formula & space group & functional & bulk modulus [GPa] \\
\hline
CaMg14Zr & No. 123 & r²SCAN & 40 \\
Sc3Fe2Ge3 & No. 63 & r²SCAN & 102 \\
Zr2SiAsS2 & P-4m2 & r²SCAN & 126 \\
Nb3Ir4Zn & No. 123 & r²SCAN & 257 \\